DFT results

Crystal; Space group; Method; Result
FeSn3P6O24; R3; r2SCAN+U; "nearest neighbours (P–O) 1.51 Å; nearest neighbours (Fe–O) 1.97 Å; nearest neighbours (Sn–O) 2.02 Å"
Ti3RhSr4O12; C2/m; DFT (r2SCAN); "nearest neighbours (Ti–O) 1.93 Å; nearest neighbours (Rh–O) 1.96 Å; nearest neighbours (Sr–O) 2.65 Å"
BiZn2Y6; Immm; DFT (r2SCAN); "nearest neighbours (Zn–Zn) 2.56 Å; nearest neighbours (Y–Zn) 2.88 Å; nearest neighbours (Y–Bi) 3.17 Å"
BaMn3Fe3O11; Cmcm; r2SCAN+U; "nearest neighbours (Fe–O) 1.85 Å; nearest neighbours (Mn–O) 1.90 Å; nearest neighbours (Ba–O) 2.78 Å"
Ca2P6O17; P21; DFT (r2SCAN); "nearest neighbours (P–O) 1.46 Å; nearest neighbours (Ca–O) 2.25 Å"
Sc3MnB7; Cmcm; DFT (r2SCAN); "nearest neighbours (B–B) 1.73 Å; nearest neighbours (Mn–B) 2.19 Å; nearest neighbours (Sc–B) 2.47 Å"
Eu7Cl2F12; P-6; DFT (r2SCAN); "nearest neighbours (Eu–F) 2.39 Å; nearest neighbours (Eu–Cl) 3.09 Å"
Ti2SbSe2; R-3m; r2SCAN+rVV10; "nearest neighbours (Ti–Se) 2.52 Å; nearest neighbours (Ti–Sb) 2.85 Å"
AuCsI4; C2/c; r2SCAN+rVV10; "nearest neighbours (Au–I) 2.64 Å; nearest neighbours (Cs–I) 3.87 Å"
C13H8Br2INO; P-1; r2SCAN+rVV10; nearest neighbours (C–I) 2.10 Å
Mg2Ir4AlSi3; P-4m2; DFT (r2SCAN); "nearest neighbours (Ir–Si) 2.35 Å; nearest neighbours (Ir–Al) 2.47 Å; nearest neighbours (Mg–Ir) 3.00 Å"
NpCoKN3; P-1; DFT (r2SCAN); "nearest neighbours (Co–N) 1.84 Å; nearest neighbours (Np–N) 2.01 Å; nearest neighbours (K–N) 2.95 Å"
RhCs3H6; Fm-3m; DFT (r2SCAN); "nearest neighbours (Rh–H) 1.67 Å; nearest neighbours (Cs–H) 2.89 Å"
Ga2IrY; Cmcm; DFT (r2SCAN); "nearest neighbours (Ir–Ga) 2.59 Å; nearest neighbours (Y–Ir) 2.90 Å"
CdAgLaAs2; P3m1; DFT (r2SCAN); "nearest neighbours (Ag–As) 2.70 Å; nearest neighbours (Cd–As) 2.72 Å; nearest neighbours (La–As) 3.02 Å"
Hf2TiNi2Pd2As4; Pm; DFT (r2SCAN); "nearest neighbours (Ni–As) 2.37 Å; nearest neighbours (Pd–As) 2.49 Å; nearest neighbours (Ti–As) 2.49 Å; nearest neighbours (Hf–As) 2.71 Å"
Ni4La2GeSb3; P-4m2; DFT (r2SCAN); "nearest neighbours (Ni–Ge) 2.49 Å; nearest neighbours (Ni–Sb) 2.49 Å; nearest neighbours (La–Ni) 3.33 Å"
Sc6GeSb2Se3; C2/m; DFT (r2SCAN); "nearest neighbours (Sc–Ge) 2.68 Å; nearest neighbours (Sc–Se) 2.73 Å; nearest neighbours (Sc–Sb) 2.86 Å"
BiRa2TlO6; I4/m; DFT (r2SCAN); "nearest neighbours (Bi–O) 2.10 Å; nearest neighbours (Tl–O) 2.23 Å; nearest neighbours (Ra–O) 2.90 Å"
PdBaSb; P63/mmc; r2SCAN+rVV10; "nearest neighbours (Pd–Sb) 2.64 Å; nearest neighbours (Ba–Pd) 3.61 Å"
Ho5Co2Bi; I4/mcm; DFT (r2SCAN); "nearest neighbours (Ho–Co) 2.84 Å; nearest neighbours (Ho–Bi) 3.29 Å"
LiSiBS4; I-4; DFT (r2SCAN); "nearest neighbours (B–S) 1.94 Å; nearest neighbours (Si–S) 2.14 Å; nearest neighbours (Li–S) 2.42 Å"
Ba2ScIrO6; Fm-3m; DFT (r2SCAN); "nearest neighbours (Ir–O) 1.97 Å; nearest neighbours (Sc–O) 2.10 Å; nearest neighbours (Ba–O) 2.88 Å"
La3AgZn2; P4/mmm; DFT (r2SCAN); "nearest neighbours (La–Zn) 3.23 Å; nearest neighbours (La–Ag) 3.32 Å"